Simulation summary

compound  space group  theory  CBM effective mass [m_e]
CuMg₂Co₃O₈  No. 160  r2SCAN+U  7.60
Er₂SiAt₂  No. 164  r2SCAN+rVV10  0.31
BaMnO₂Se  No. 63  r2SCAN meta-GGA  6.20
mullite-type Bi₂Ga₂Al₂O₉  -  r2SCAN meta-GGA  0.64
CaCoNpO6  P-31c  r2SCAN+U  45.00
K₃La₂YSe₆  No. 12  r2SCAN+rVV10  0.63
LiMnCr2F8  Cmm2  r2SCAN+U  5.60
Bi₄O₄Se₃  No. 38  r2SCAN meta-GGA  0.46